According to r²SCAN+D3(BJ), substitutional tin in hexagonal close-packed magnesium (substituted fraction x = 1/36) (remark: doubtful: it includes the strain energy of another functional's geometry) has a substitution energy of -0.43 eV.
At the HSE level, a germanium atom occupying a phosphorus lattice site (site 3 of 3) in Al₂In₃P₃Sb₂ (Cm) (substituted fraction x = 1/9) (remark: doubtful: it includes the strain energy of another functional's geometry) shows a substitution energy of 1.69 eV.
According to HSE, a lead atom occupying a silver lattice site (site 1 of 3) in Ag₅Pd₂ (C2/m) (substituted fraction x = 1/20) (remark: doubtful: it includes the strain energy of another functional's geometry) has a substitution energy of -0.18 eV.
According to PET-MAD-S 1.6 (machine-learned potential), a lanthanum atom occupying a strontium lattice site in GaMgNiSr (R3m) (substituted fraction x = 1/8) has a substitution energy of -0.29 eV.
According to r²SCAN, a rhodium atom occupying a vanadium lattice site in CsCl-type RuV (substituted fraction x = 1/16) has a substitution energy of -0.22 eV.
At the BLYP level, a germanium atom occupying a cadmium lattice site in NaCl-type cadmium sulphide (substituted fraction x = 1/27) (remark: doubtful: it includes the strain energy of another functional's geometry) shows a substitution energy of 0.28 eV.
According to WC, In substituting for Mg in MgCdZn4O6 (Pm) (1 in 4) (remark: doubtful: it includes the strain energy of another functional's geometry) has a substitution energy of 2.90 eV.
According to rVV10, a germanium atom occupying a carbon lattice site in Br₂CY₂ (R3̄m) (substituted fraction x = 1/7) has a substitution energy of 0.28 eV.
According to GGA-PBEsol, B substituting for C (next to 4 Si) in SnSi5C6 (C222) (1 in 12) has a substitution energy of 1.90 eV.
At the DFT-LDA level, Cd substituting for Ag in CaAgBi (Cmc21) (1 in 8) (remark: doubtful: it includes the strain energy of another functional's geometry) shows a substitution energy of 0.63 eV.
At the HSE level, substitutional scandium (12-fold site) in δ-chromium (substituted fraction x = 1/32) shows a substitution energy of 2.87 eV.
At the HSE level, an indium atom occupying a magnesium lattice site (site 3 of 4) in Mg₇NiO₈ (P4/mmm) (substituted fraction x = 1/28) (remark: doubtful: it includes the strain energy of another functional's geometry) shows a substitution energy of 5.51 eV.
According to GGA-PBEsol, a cadmium atom occupying a gallium lattice site in Ga₂Se₂Te (I4₁md) (substituted fraction x = 1/12) has a substitution energy of 1.00 eV.
At the vdW-DF-C09 level, an arsenic atom occupying a phosphorus lattice site in PW₃ (C2) (substituted fraction x = 1/8) (remark: doubtful: it includes the strain energy of another functional's geometry) shows a substitution energy of 1.88 eV.
According to PET-OMat-S (machine-learned potential), a lithium atom occupying a copper lattice site in AgCu₄Ti (F4̄3m) (substituted fraction x = 1/16) has a substitution energy of 0.01 eV.
At the HSE level, an indium atom occupying a platinum lattice site in orthorhombic platinum silicide (Pnma) (substituted fraction x = 1/16) (remark: doubtful) shows a substitution energy of 4.00 eV.
At the SOGGA level, a phosphorus atom occupying a sulfur lattice site in SSeTe₂W₂ (P3m1) (substituted fraction x = 1/4) (remark: doubtful: it includes the strain energy of another functional's geometry) shows a substitution energy of 1.30 eV.
According to HSE, Sb substituting for Si in Y5Si3 (P63/mcm) (1 in 12) has a substitution energy of -0.80 eV.
According to r²SCAN, Ni substituting for Co in Co2B (I4/mcm) (1 in 16) (remark: doubtful) has a substitution energy of 0.05 eV.
According to r²SCAN+D4, an aluminum atom occupying a gallium lattice site (site 3 of 4) in ordered GaP₀.₁₂₅As₀.₈₇₅ (P2) (substituted fraction x = 1/16) has a substitution energy of -0.33 eV.
According to r²SCAN, a zirconium atom occupying a copper lattice site in 2H-cuprous aluminate (substituted fraction x = 1/8) has a substitution energy of 0.40 eV.
According to r²SCAN, Cu substituting for Ir in IrO2 (P42/mnm) (1 in 16) has a substitution energy of 0.99 eV.
According to r²SCAN+SOC, a hafnium atom occupying a scandium lattice site in Ir₃RuSc₄ (I4/mmm) (substituted fraction x = 1/16) (remark: doubtful: it includes the strain energy of another functional's geometry) has a substitution energy of -0.38 eV.
According to HSE, a germanium atom occupying a gallium lattice site (site 3 of 3) in Ga₅Rh₆Sc (C2/m) (substituted fraction x = 1/15) has a substitution energy of 1.03 eV.
At the r²SCAN+rVV10+SOC level, Al substituting for Ga in LaY3Ga4 (P4/mmm) (1 in 16) shows a substitution energy of 0.49 eV.
At the HSE level, a lead atom occupying an indium lattice site in barium indate (C2/c) (substituted fraction x = 1/8) shows a substitution energy of 2.15 eV.
At the GGA-PBEsol level, a silicon atom occupying an aluminum lattice site (site 2 of 2) in ordered In₀.₅Al₀.₅Sb (R3m) (substituted fraction x = 1/8) shows a substitution energy of 1.27 eV.
At the GGA-PBEsol level, an arsenic atom occupying a nitrogen lattice site (site 1 of 4) in CHf₄N₄Zr (I4mm) (substituted fraction x = 1/20) shows a substitution energy of 5.05 eV.
According to r²SCAN+rVV10, Mo substituting for Nb in Nb2Ni (I4/mcm) (1 in 16) has a substitution energy of 0.36 eV.
At the r²SCAN+SOC level, Bi substituting for Al in A15 Mo3Al (Pm-3n) (1 in 8) shows a substitution energy of 3.05 eV.
At the r²SCAN level, a zinc atom occupying an aluminum lattice site in Al₃Cu₂Y (P6/mmm) (substituted fraction x = 1/18) shows a substitution energy of -0.01 eV.
According to MACE-MPA-0 (machine-learned potential), Li substituting for Mg (site 1 of 2) in Mg3HfAu4 (P4/mmm) (1 in 12) has a substitution energy of 0.11 eV.